HSE06 run on Ba2SrTeO6 (space group R-3, rhombohedral) finished: electronic permittivity = 3.50, refractive index = 1.87, birefringence = 0.010, reflectance below the gap = 0.092, electronic polarisability = 17.3 Å³ per formula unit
r2SCAN+rVV10 run on CuGaTeSe (space group Cc, monoclinic), T/K = 300 finished: median free path (heat carriers) = 140 nm, median speed (heat carriers) = 2.2 km/s, median lifetime (heat carriers) = 58 ps
r2SCAN+SOC run on molybdenum trioxide (space group Cmcm, orthorhombic), conduction electrons (remark: The undoped crystal's own electrons and holes change the coefficient by 10 μV/K or more up to 10¹⁹ per cm³ at 600 K and up to 10²⁰ at 900 K, and the second set's often at heavier doping and lower temperature too. Those values hang on the gap, and on giving electrons and holes the same relaxation time. r2SCAN usually makes a gap too narrow. HSE06 gives these bands a gap of 1.10 eV) finished: Seebeck coefficient at 600 K (doping 1e+18 per cm³) = -242 μV/K, Seebeck coefficient at 600 K (doping 1e+19 per cm³) = -275 μV/K, Seebeck coefficient at 600 K (doping 1e+20 per cm³) = -156 μV/K, Seebeck coefficient at 600 K (doping 1e+21 per cm³) = -36 μV/K
r2SCAN+rVV10 run on TlPb2Cl5 (space group P21/c, monoclinic) finished: highest phonon frequency = 226 cm-1, highest longitudinal phonon frequency at gamma = 226 cm-1, mean phonon frequency = 106 cm-1, Debye temperature of the mean phonon frequency = 202 K, widest phonon gap = 0 cm-1, zero point energy = 19.6 meV/atom